First-principles data

- orthorhombic tungsten vanadium oxide WVO4 (space group Pbcn, No. 60), (010)-oriented surface, 16.6 Å thick film: HSE (remark: not the ground state; doubtful: it includes the strain energy of another functional's geometry) surface energy 0.9 J/m2
- Ti5Co (space group P63/mmc): SevenNet-l3i5 (machine-learned potential) formation energy -0.1 eV/atom
- CsCl-type TiRu, copper-for-ruthenium substitution, 1-in-16 replacement: r²SCAN density of states within about 0.4 eV of the Fermi level 0.342 states/eV per atom
- triclinic intermetallic Ag8Cu (space group P-1, No. 2), (010)-oriented surface, 9.7 Å thick film: GGA-PBEsol (remark: doubtful) density of states within about 0.2 eV of the Fermi level 0.326 states/eV per atom
- rhombohedral potassium lanthanum tantalum oxide KLa2TaO6 (space group R3, No. 146), cesium-for-potassium substitution, 1-in-4 replacement: SOGGA (remark: doubtful: it includes the strain energy of another functional's geometry) substitution energy 0.5 eV
- monoclinic Pb2STe (space group C2/m, No. 12), (001)-oriented surface, 14.3 Å thick film: DFT-LDA (remark: doubtful: it includes the strain energy of another functional's geometry) surface energy 0.5 J/m2
- enargite-type Cu3SbS4, iodine-for-sulfur substitution (site 3 of 3), 1-in-16 replacement: r²SCAN substitution energy 0.8 eV
- cubic intermetallic ZrAuGa (space group F-43m, No. 216): PET-OMat-S (machine-learned potential) (remark: without LO-TO splitting) highest zone-center phonon frequency 188 cm-1